Relaxed structures from a DFT study of interstitial O near the interface of amorphous Al2O3 on β-Ga2O3(-201)

They can include metastable forms and reference structures, such as a clean host or a free molecule. Learned potentials proposed many of the starting structures, and made any amorphous part.

A periodic cell (Al96Ga120O325, charge +1, net moment 1 μB), relaxed in HSE06:
541
Lattice="10.9108 10.5813 0 -10.2616 10.5813 0 0 0 25.3893" pbc="T T T"
Al 0.459 9.929 0.029
Al 0.775 20.51 0.031
Ga -4.613 8.675 0.13
Ga 5.952 8.686 0.123
Ga 3.664 6.651 0.231
Ga 3.995 17.24 0.215
Ga -0.391 12.834 0.349
Ga -0.718 2.253 0.359
Ga -2.426 10.722 0.435
Ga 8.15 10.729 0.429
Ga 2.001 14.828 0.4
Ga 1.681 4.227 0.451
O 3.368 4.848 0.825
O -5.144 6.942 0.779
O 5.436 6.94 0.776
O 3.69 15.438 0.791
O -2.979 9.072 1.03
O 7.598 9.074 1.02
O 1.316 13.254 1.048
O 0.979 2.662 1.085
O 0.394 5.509 1.075
O -5.831 9.946 1.109
O 4.754 9.957 1.105
O 0.712 16.095 1.06
O -2.198 6.132 1.172
O -0.669 11.049 1.173
O 9.909 11.047 1.178
O -6.387 12.479 1.248
O 4.201 12.493 1.234
O -4.063 14.589 1.165
O 6.525 14.596 1.153
O -1.883 16.708 1.169
O 2.604 7.692 1.296
O -0.101 8.493 1.32
O -8.748 10.42 1.319
O 1.841 10.428 1.316
O -3.612 12.009 1.266
O 6.967 12.017 1.257
O 2.928 18.269 1.285
O 0.216 19.072 1.315
O -1.771 3.386 1.424
O -1.451 13.961 1.415
Ga -4.135 5.887 2.017
Ga -3.816 16.468 2.016
Ga -5.927 14.34 2.09
Ga 4.653 14.348 2.07
Ga -1.897 8.025 2.192
Ga -7.381 9.272 2.167
Ga 3.208 9.281 2.166
Ga -8.192 12.179 2.237
Ga 2.393 12.192 2.221
Ga 1.355 17.768 2.243
Ga -1.58 18.61 2.186
Ga 1.034 7.191 2.256
Ga -5.203 11.374 2.425
Ga 5.384 11.38 2.416
Ga -1.211 4.947 2.486
Ga -2.997 13.481 2.485
Ga 7.588 13.484 2.476
Ga -0.89 15.528 2.479
Ga 0.255 10.113 2.628
Ga 0.576 20.691 2.629
O 4.93 5.315 3.119
O -3.476 7.367 3.147
O 7.108 7.367 3.143
O 3.078 13.801 3.144
O 5.249 15.896 3.105
O 2.755 3.213 3.159
O -0.695 6.719 3.266
O -6.953 10.965 3.304
O 3.634 10.974 3.295
O -4.761 13.106 3.339
O 5.825 13.109 3.33
O -0.374 17.297 3.26
O -2.928 4.641 3.36
O 2.071 6.032 3.434
O -6.303 8.186 3.418
O 4.283 8.19 3.419
O 1.481 8.839 3.414
O -1.336 9.459 3.447
O 9.246 9.455 3.446
O -2.6 15.217 3.364
O 2.393 16.614 3.425
O 1.804 19.413 3.41
O 0.616 1.078 3.483
O -4.135 10.256 3.51
O 6.451 10.259 3.504
O 0.941 11.671 3.471
O -0.067 3.93 3.576
O -1.942 12.349 3.605
O 8.644 12.35 3.6
O 0.256 14.511 3.567
Ga 3.781 6.499 3.957
Ga -4.605 8.537 4.014
Ga 5.981 8.541 4.011
Ga 4.103 17.077 3.952
Ga -0.584 2.267 4.149
Ga 1.656 4.36 4.072
Ga 1.978 14.942 4.063
Ga -2.474 10.686 4.16
Ga 8.111 10.688 4.154
Ga -0.259 12.85 4.151
Ga -0.825 6.884 5.14
Ga -0.5 17.462 5.133
Ga -3.021 4.77 5.21
Ga -7.063 11.102 5.162
Ga 3.523 11.106 5.153
Ga -4.879 13.23 5.199
Ga 5.709 13.231 5.189
Ga -2.697 15.35 5.212
Ga 1.385 8.959 5.254
Ga 1.711 19.535 5.25
O -1.317 5.209 5.725
O 0.856 7.283 5.742
O -7.515 9.432 5.75
O 3.071 9.437 5.747
O -5.363 11.542 5.718
O 5.224 11.543 5.71
O 7.404 13.666 5.746
O -0.992 15.789 5.726
O 1.18 17.86 5.738
O -3.185 13.666 5.755
O 1.504 4.488 5.938
O 3.676 6.605 5.866
O -4.718 8.71 5.897
O 5.87 8.708 5.895
O 4.56 14.422 5.945
O 1.826 15.069 5.93
O 3.999 17.186 5.86
O -0.706 2.391 5.998
O -4.166 5.963 5.952
O -1.968 8.059 5.956
O 0.214 10.169 5.993
O -2.572 10.843 6
O 8.018 10.839 5.995
O -8.189 12.294 5.979
O 2.395 12.296 5.971
O -0.386 12.975 5.999
O -6.026 14.42 5.958
O -3.841 16.54 5.961
O -1.641 18.633 5.958
O 0.543 20.744 5.995
Ga 4.859 5.386 6.947
Ga -6.481 8.355 6.939
Ga 4.105 8.357 6.936
Ga 5.183 15.969 6.938
Ga 0.509 1.138 6.988
Ga 2.685 3.256 6.979
Ga -0.29 4.148 6.987
Ga 1.907 6.238 6.958
Ga -3.528 7.495 6.956
Ga 7.06 7.493 6.958
Ga -1.35 9.595 6.988
Ga 9.239 9.591 6.986
Ga -4.327 10.489 6.977
Ga 6.262 10.489 6.97
Ga 0.831 11.724 6.985
Ga -2.153 12.616 7.019
Ga 8.437 12.615 7.011
Ga 3.01 13.84 6.968
Ga 0.032 14.729 6.988
Ga 2.231 16.817 6.953
O 2.529 7.792 7.947
O 2.854 18.368 7.948
O 0.925 2.911 7.999
O -1.853 3.583 8.003
O 3.112 5.034 7.993
O 0.35 5.671 7.995
O -5.304 7.134 7.973
O 5.281 7.134 7.975
O -3.125 9.24 7.992
O 7.463 9.236 7.989
O -5.869 9.901 7.974
O 4.717 9.902 7.967
O -0.945 11.371 8.009
O 9.646 11.367 8.005
O -3.715 12.036 8.007
O 6.873 12.038 7.992
O 1.246 13.493 7.995
O -1.53 14.164 8.014
O 3.435 15.614 7.984
O 0.676 16.249 7.999
O -2.496 6.435 8.217
O -0.313 8.534 8.223
O -8.714 10.652 8.226
O 1.869 10.657 8.219
O -6.534 12.781 8.222
O 4.053 12.785 8.207
O -4.366 14.911 8.228
O 6.224 14.913 8.21
O -2.174 17.012 8.226
O 0.014 19.11 8.227
Ga 3.568 11.1 8.745
Ga -3.003 4.772 8.796
Ga -0.802 6.857 8.789
Ga 1.385 8.972 8.763
Ga -7.016 11.094 8.763
Ga -4.853 13.235 8.797
Ga 5.735 13.238 8.78
Ga -2.681 15.351 8.809
Ga -0.478 17.435 8.791
Ga 1.713 19.547 8.768
Ga -5.399 7.26 9.837
Ga 5.184 7.261 9.836
Ga 7.361 9.372 9.85
Ga 0.808 3.052 9.857
Ga 2.996 5.159 9.86
Ga -3.226 9.372 9.853
Ga -1.057 11.502 9.863
Ga 9.537 11.5 9.859
Ga 1.125 13.634 9.852
Ga 3.32 15.741 9.851
O 0.322 1.367 10.41
O 2.506 3.479 10.418
O 4.683 5.601 10.445
O -3.714 7.697 10.421
O 6.87 7.696 10.426
O -1.541 9.822 10.419
O 9.051 9.818 10.413
O 0.637 11.953 10.411
O 2.824 14.064 10.403
O 5.008 16.179 10.428
O -0.349 4.247 10.633
O -6.562 8.442 10.62
O 4.023 8.445 10.62
O 1.264 9.101 10.625
O -4.382 10.576 10.625
O 6.205 10.597 10.587
O -7.122 11.224 10.628
O 3.453 11.233 10.609
O 8.386 12.707 10.628
O 5.635 13.372 10.644
O -0.031 14.819 10.65
O 1.596 19.673 10.631
O -3.094 4.906 10.664
O 1.839 6.343 10.663
O -0.905 7 10.656
O -2.208 12.698 10.659
O -4.95 13.361 10.666
O -2.78 15.48 10.684
O 2.169 16.92 10.67
O -0.583 17.57 10.661
Ga -1.903 3.671 11.647
Ga 2.455 7.89 11.642
Ga -5.931 9.986 11.618
Ga 4.651 10.019 11.586
Ga -8.892 10.869 11.621
Ga 1.687 10.873 11.62
Ga 6.821 12.13 11.626
Ga 0.271 5.774 11.68
Ga -2.68 6.642 11.702
Ga -0.494 8.745 11.661
Ga -3.77 12.113 11.653
Ga -6.712 13 11.671
Ga 3.869 13.013 11.655
Ga -1.582 14.245 11.668
Ga -4.548 15.121 11.714
Ga 6.039 15.125 11.699
Ga 0.598 16.352 11.683
Ga -2.357 17.223 11.709
Ga 2.797 18.457 11.652
Ga -0.163 19.327 11.657
O 0.127 10.3 12.621
O -8.257 12.394 12.645
O 2.319 12.405 12.628
O 0.458 20.882 12.622
O -4.248 6.081 12.691
O -2.054 8.19 12.656
O -7.698 9.617 12.66
O 2.882 9.626 12.654
O -5.514 11.768 12.728
O 5.07 11.784 12.694
O 7.275 13.907 12.725
O -6.116 14.553 12.679
O 4.463 14.558 12.656
O -3.935 16.673 12.717
O -1.727 18.774 12.654
O -0.854 2.602 12.83
O -1.448 5.436 12.771
O 0.692 7.549 12.78
O -4.901 8.925 12.843
O 5.703 8.975 12.786
O 7.863 11.06 12.819
O -3.324 13.899 12.762
O -1.139 16.001 12.784
O 1.011 18.123 12.779
O 1.308 4.69 12.861
O 3.453 6.864 12.934
O -2.738 11.044 12.86
O -0.548 13.178 12.867
O 1.628 15.275 12.87
O 3.798 17.439 12.951
Ga -1.034 11.488 13.349
Ga 9.558 11.506 13.33
Ga 0.84 3.008 13.389
Ga 2.974 5.167 13.446
Ga 5.147 7.346 13.363
Ga -3.214 9.359 13.411
Ga 7.384 9.388 13.387
Ga 1.159 13.59 13.389
Ga -5.41 7.275 13.456
Ga 3.303 15.744 13.455
Al -7.775 9.73 14.422
Al 2.802 9.75 14.42
Al -5.574 11.793 14.529
Al 5.011 11.827 14.496
Al 7.238 13.995 14.521
Al -1.415 5.509 14.591
Al 0.586 7.648 14.592
Al -3.353 13.953 14.553
Al -1.112 16.079 14.599
Al 0.882 18.233 14.583
O 4.455 10.191 14.91
O -6.13 10.16 14.95
O -3.95 12.343 15.03
O 6.64 12.377 14.97
O -2.007 3.892 15.07
O 0.222 5.981 15.121
O 1.633 10.835 15.149
O -1.718 14.466 15.125
O 0.514 16.571 15.129
O 2.497 18.812 15.131
O 0.77 2.877 15.217
O 5.351 7.488 15.203
O 2.183 8.252 15.152
O 7.288 9.549 15.225
O -8.946 10.794 15.178
O -1.16 11.556 15.195
O 9.44 11.592 15.171
O 1.072 13.489 15.221
O 6.015 15.133 15.211
O 2.907 5.046 15.258
O -2.54 6.684 15.326
O -5.226 7.376 15.301
O -3.313 9.492 15.256
O -4.544 15.129 15.278
O 3.217 15.639 15.266
O -2.241 17.286 15.283
O -0.575 8.752 15.4
O -6.69 12.893 15.409
O 3.864 12.907 15.35
O -0.261 19.369 15.38
Al -3.868 16.754 15.746
Al -4.123 6.087 15.933
Al -8.378 12.27 16.022
Al 2.205 12.304 16.006
Al 5.568 9.139 16.119
Al 10.508 10.378 16.144
Al -2.938 11.216 16.118
Al 7.64 11.305 16.1
Al -6.166 14.504 16.112
Al 4.406 14.492 16.094
Al -0.915 2.733 16.193
Al -4.995 9.04 16.158
Al -0.045 10.345 16.162
Al -0.603 13.277 16.193
Al -2.091 8.274 16.439
Al 8.457 8.378 16.412
Al 1.7 15.74 16.445
Al 1.416 5.173 16.451
Al 2.711 18.86 16.908
Al 2.366 8.325 16.956
O 5.958 10.787 17.01
O 8.317 12.859 17.04
O 0.13 1.335 17.129
O -4.606 10.677 17.083
O 0.435 11.948 17.131
O -2.276 12.757 17.095
O -0.011 4.151 17.187
O -6.617 9.011 17.245
O 3.971 9.079 17.236
O -1.857 10.143 17.238
O 8.732 10.237 17.219
O 0.211 14.746 17.175
O 1.547 6.787 17.35
O -3.828 8.04 17.337
O 6.766 8.25 17.317
O 1.857 17.364 17.344
O 2.803 4.202 17.441
O -3.632 5.239 17.394
O 1.064 9.461 17.449
O 2.973 14.752 17.425
O -3.207 16.179 17.415
O 2.933 11.631 17.549
O 1.359 19.947 17.507
O -7.65 11.562 17.555
O 5.858 6.155 17.666
O -1.248 7.171 17.718
O 5.423 14.11 17.657
O -0.909 17.902 17.67
O -4.978 14.149 17.776
Al -6.162 10.666 17.928
Al 4.43 10.747 17.9
Al 7.314 13.987 18.069
Al -3.244 13.708 18.249
Al -9.18 10.971 18.301
Al 1.414 11.006 18.289
Al -2.35 5.922 18.366
Al -1.684 16.595 18.585
Al 0.706 18.258 18.576
Al 0.36 7.393 18.708
Al 4.133 14.679 18.718
Al 3.911 4.101 18.779
Al -2.452 10.959 18.834
Al 8.121 11.115 18.821
Al -0.333 4.086 18.912
Al -0.091 14.572 18.878
O -1.871 14.774 18.874
O -2.082 4.232 18.95
Al -3.978 8.194 19.117
Al 6.634 8.261 19.105
O 6.954 12.497 19.146
O -3.629 12.312 19.264
O 0.114 16.32 19.49
O 0.141 5.721 19.563
O 2.117 7.887 19.638
O 2.386 18.457 19.645
O 4.152 5.532 19.747
O -3.112 6.743 19.729
O -5.687 8.297 19.708
O 4.933 8.308 19.725
O -3.028 9.52 19.728
O 7.543 9.632 19.706
O -5.918 10.969 19.68
O 4.706 11.008 19.651
O 4.474 16.124 19.661
O -2.713 17.402 19.748
O 0.763 13.413 19.842
O 0.481 2.851 19.859
O -0.269 8.55 19.936
O -1.123 11.204 19.9
O 9.46 11.272 19.901
O 0.019 19.194 19.933
O -9.105 10.728 19.969
O 1.487 10.737 19.957
O -6.767 13.47 19.995
O 3.794 13.498 19.985
Al 3.897 17.727 20.122
Al 3.61 7.161 20.163
Al -5.08 12.57 20.324
Al 5.545 12.636 20.269
Al 1.948 3.046 20.827
Al -6.194 9.659 20.809
Al 4.422 9.7 20.787
Al 2.244 13.628 20.799
Al -0.062 1.267 20.915
Al 1.242 9.083 20.85
Al -1.519 9.541 20.899
Al 9.037 9.623 20.886
Al 0.253 11.808 20.918
Al 1.527 19.673 20.889
O -4.464 14.247 20.976
O 6.125 14.285 20.96
Al 0.563 16.406 21.242
Al 0.323 5.793 21.316
Al 5.335 15.858 21.331
Al 5.019 5.266 21.382
Al -2.612 6.458 21.409
Al -2.298 17.096 21.452
O 1.934 15.255 21.579
O 1.667 4.633 21.677
O -1.352 5.21 21.838
O -6.521 6.833 21.802
O 4.079 6.845 21.846
O -7.692 9.387 21.78
O 2.921 9.414 21.762
O -1.071 15.802 21.845
O -1.938 7.987 21.939
O 0.012 10.209 21.932
O 1.866 12.401 21.945
O 0.327 20.817 21.934
O 1.573 1.806 21.963
O 0.908 7.291 22.013
O -4.886 12.006 22.009
O 5.715 12.043 21.964
O 1.171 17.881 21.979
O -1.625 18.626 21.95
O -4.201 6.216 22.078
O 6.387 6.228 22.088
O -5.057 9.278 22.087
O 5.542 9.309 22.082
O -1.091 2.201 22.247
O -0.795 12.765 22.233
O -2.451 10.499 22.334
O 8.133 10.556 22.329
O 4.562 14.955 22.725
O 4.278 4.366 22.779
Al -5.119 7.613 22.836
Al 5.462 7.644 22.841
Al -4.111 10.599 22.765
Al 6.472 10.645 22.752
Al -4.671 13.67 22.784
Al 5.907 13.701 22.755
Al -1.71 3.717 22.911
Al -1.399 14.288 22.913
Al 2.922 15.352 23.107
Al 2.639 4.741 23.182
Al -1.015 11.205 23.227
Al 9.578 11.227 23.229
O -3.415 3.682 23.483
O -3.094 14.249 23.5
Al -7.503 9.383 23.572
Al 3.094 9.409 23.558
Al 1.726 1.704 23.689
Al 0.976 7.355 23.743
Al -1.967 8.275 23.685
Al 2.039 12.301 23.671
Al 1.263 17.932 23.716
Al -1.655 18.878 23.699
O -3.68 7.949 23.99
O 6.899 7.959 23.994
O -7.226 11.086 24.112
O 3.359 11.116 24.095
O 2.337 14.004 24.1
O 2.043 3.394 24.159
O 2.195 6.12 24.224
O -6.342 8.124 24.187
O 4.258 8.17 24.198
O 2.477 16.699 24.182
O -0.428 17.612 24.243
O -0.724 7.028 24.251
O 1.521 8.941 24.262
O 1.823 19.508 24.255
O 0.227 1.016 24.367
O -0.857 4.139 24.419
O -1.176 9.71 24.411
O 9.401 9.728 24.411
O 0.547 11.598 24.353
O -5.005 12.966 24.426
O 5.577 12.991 24.401
O -0.539 14.718 24.411
O -4.411 10.466 24.51
O 6.177 10.494 24.5
O -2.012 12.234 24.682
O 8.577 12.251 24.685
Al 4.797 11.547 25.144
Al 7.125 13.448 25.143
Al -5.79 11.521 25.16
Al -3.46 13.431 25.165
Al -1.009 5.647 25.309
Al -0.698 16.227 25.302
